DFT results

At the HSE level, AgCd2InSe4 (space group I-42m, No. 121) shows a calculated VBM–CBM gap of 1.18 eV.
At the GGA-PBEsol level, CsRbInGaO4 (space group I-4, No. 82) shows a hole effective mass (harmonic mean over directions) of 2.042 mₑ, a shear modulus (VRH average) of 19.30 GPa, a Young's modulus (Voigt–Reuss–Hill average) of 51.95 GPa, an elastic stiffness constant C11 of 114.7 GPa, an elastic stiffness constant C12 of 36.11 GPa and an elastic stiffness constant C13 of 47.88 GPa.
At the GGA-PBEsol level, L12 CrNi3 (+2% [001] uniaxial strain) (remark: without LO-TO splitting) shows a top zone-centre optical mode of 287 cm-1.
At the TASK level, Cd4PbS5 (space group R3m, No. 160) (keeping the Cd4HgS5 lattice) shows a calculated VBM–CBM gap of 2.62 eV.
At the r²SCAN level, Ba2CaCdC4O12 (space group Pm) shows a mean distance d_avg of the 7 nearest atoms from the Cd site of 2.364 Å.
At the PET-OMat-S (machine-learned potential) level, Hf2TiRh3 (space group P4/mmm, No. 123) shows a K0 of 179 GPa.
According to TASK, Fe3Rh (space group Pm-3m, No. 221) (remark: not the ground state) has an electronic density of states near the Fermi level (within about 0.2 eV) of 0.786 states/eV per atom, an average Fermi velocity of 3.228 10⁵ m/s, a near-EF spin polarization of -77.10 % and a largest atomic spin magnetic moment of 3.218 Bohr magnetons.
At the GGA-PBEsol level, Sn7Se2Te5 (space group C2/m, No. 12) (+4.5% [100]/[010] shear strain) (remark: without LO-TO splitting) shows a top zone-centre optical mode of 136 cm-1.